Calculated properties

Q: What does LAK on r²SCAN geometries give for an O atom (bonded to 1 In, 1 Ga and 2 Zn; to 1 In, 1 Ga and 1 Zn without the defect; 3.06 Å from the defect) at interstitial H (charge -1; as a hydroxyl; nearest metals Zn at 2.4 Å, Ga at 2.5 Å, Ga at 2.7 Å, Zn at 2.9 Å and Zn at 2.9 Å) in amorphous InGaZnO4 (remark: such values missed their lab check; a learned potential made the glass; it may ionize in a larger cell; metals trap two of the electrons, and in HSE06 such forms are almost never as stable as charge +1)?
A: The quadrupole coupling C_Q of ¹⁷O is -3.19 MHz.